Computed values

| crystal | system | method | remark | ICOHP_avg,before of retained Si–O back bonds for surface Si that ends up bonded to 1 added Cl [eV] | avg. ICOHP (Si–O back bonds, intact), after modification, surface Si bound to 1 added Cl [eV] |
|---|---|---|---|---|---|
| otherwise clean, siloxane-terminated (0001) surface of α-quartz SiO2 at an adsorbed HCl coverage of 2.8 nm⁻² | 1.44 nm² surface cell | r²SCAN+rVV10 | a rebuilt layer, which a real surface needn't reach; from a provisional projection | -9.12 | -8.83 |